Computed values

| formula | system | functional | remark | ⁶⁹Ga isotropic HFC constant [MHz] | principal value of A(⁶⁹Ga) with the smallest magnitude [MHz] | ⁶⁹Ga hyperfine tensor eigenvalue of second-largest magnitude [MHz] | largest-magnitude principal value of the ⁶⁹Ga hyperfine tensor [MHz] |
|---|---|---|---|---|---|---|---|
| amorphous ternary oxide containing gallium and zinc in a mole ratio of 1 to 1 | Ga atom (neighbours O at 1.83, 1.85, 1.86 and 1.88 Å; nearest metal Zn at 3.01 Å; 6.36 Å from the defect) at an O vacancy holding one H (charge 0; as H on metal; the missing O was bonded to 2 Ga and 2 Zn; nearest metals Zn at 1.8 Å, Ga at 2.1 Å, Zn at 2.6 Å, Ga at 2.8 Å and Zn at 3.1 Å) | DFT (r2SCAN) | not checked against measurements; a learned potential made the glass; it may ionize in a larger cell; this method's Ga and In couplings were 30 to 70% too small in two measured radicals; the isotropic part lacks core polarization; this form is never the stable one in HSE06 | 82.1 | 81.7 | 82.2 | 82.4 |
| amorphous ternary oxide containing gallium and zinc in a mole ratio of 5 to 1 | Ga atom (neighbours O at 1.89, 1.91 and 1.91 Å; nearest metal Zn at 2.97 Å; 2.06 Å from the defect) with the most spin in its sphere at an O vacancy holding one H (charge 0; as H on metal; the missing O was bonded to 3 Ga; nearest metals Ga at 2.0 Å, Ga at 2.0 Å, Ga at 2.1 Å, Ga at 3.2 Å and Ga at 3.4 Å) | DFT (r2SCAN) | not checked against measurements; a learned potential made the glass; it may ionize in a larger cell; this method's Ga and In couplings were 30 to 70% too small in two measured radicals; the isotropic part lacks core polarization; this form is never the stable one in HSE06 | 4152 | 4091 | 4092 | 4274 |
| low-density amorphous InGaZnO₄ (4.75 g/cm³) | Ga atom (neighbours O at 1.84, 1.85, 1.89 and 2.02 Å; nearest metal Zn at 2.78 Å; 2.25 Å from the defect) at an O vacancy with one H 4.1 Å away (charge 0; as H on metal; the missing O was bonded to 1 In and 2 Ga; the metals nearest to the vacant site are In at 1.7 Å, Ga at 2.3 Å, Zn at 2.3 Å, Zn at 3.8 Å and Ga at 3.8 Å) | LAK on r2SCAN geometries | not checked against measurements; a learned potential made the glass; the isotropic part lacks core polarization; this form is never the stable one in HSE06 | 13.9 | -1.2 | -3.8 | 46.7 |
| amorphous ternary oxide containing gallium and zinc in a mole ratio of 1 to 2 | Ga atom (neighbours O at 1.85, 1.92, 1.94, 2.05 and 2.08 Å; nearest metal Ga at 2.79 Å; 5.01 Å from the defect) at an O vacancy holding one H (charge 0; as H on metal; the missing O was bonded to 4 Zn; nearest metals Zn at 1.5 Å, Zn at 1.6 Å, Zn at 1.8 Å, Zn at 2.4 Å and Zn at 3.5 Å) | DFT (r2SCAN) | not checked against measurements; a learned potential made the glass; this method's Ga and In couplings were 30 to 70% too small in two measured radicals; the isotropic part lacks core polarization; this form is never the stable one in HSE06 | 36.8 | 34.5 | 35.0 | 40.9 |
| amorphous 1:3:6 indium-gallium-zinc oxide | Ga atom (neighbours O at 1.86, 1.89 and 1.91 Å; H at 2.09 Å; nearest metal Zn at 3.07 Å; 2.09 Å from the defect) with the most spin in its sphere at an O vacancy holding one H (charge 0; as H on metal; the missing O was bonded to 2 Ga and 2 Zn; nearest metals Ga at 1.8 Å, Ga at 2.1 Å, Zn at 2.5 Å, Zn at 2.9 Å and Zn at 2.9 Å) | LAK on r2SCAN geometries | not checked against measurements; a learned potential made the glass; the isotropic part lacks core polarization; this form is never the stable one in HSE06 | 1520 | 1463 | 1465 | 1633 |
| amorphous In-Ga-Zn oxide (In:Ga:Zn = 2:3:1) | Ga atom (neighbours O at 1.88, 1.91 and 1.91 Å; nearest metal Zn at 2.66 Å; 3.56 Å from the defect) with the most spin in its sphere at an O vacancy holding one H (charge 0; as H on metal; the missing O was bonded to 1 In, 2 Ga and 1 Zn; nearest metals Ga at 1.8 Å, Ga at 2.2 Å, In at 2.4 Å, Zn at 2.9 Å and Ga at 3.6 Å) | HSE06 on r2SCAN geometries | not checked against measurements; a learned potential made the glass; it may ionize in a larger cell; this method's Ga and In couplings were 30 to 70% too small in two measured radicals; the isotropic part lacks core polarization; this form is never the stable one in HSE06 | 3236 | 3180 | 3182 | 3345 |
| amorphous ternary oxide containing gallium and zinc in a mole ratio of 2 to 1 | Ga atom (neighbours O at 1.88, 1.92, 1.99 and 2.00 Å; nearest metal Ga at 2.91 Å; 1.65 Å from the defect) with the most spin in its sphere at an O vacancy (charge +1; the missing O was bonded to 2 Ga and 1 Zn; nearest metals Ga at 1.6 Å, Zn at 1.8 Å, Ga at 3.1 Å, Zn at 3.3 Å and Ga at 3.5 Å) | LAK on r2SCAN geometries | not checked against measurements; a learned potential made the glass; the isotropic part lacks core polarization; this form is never the stable one in HSE06 | 2251 | 2195 | 2199 | 2359 |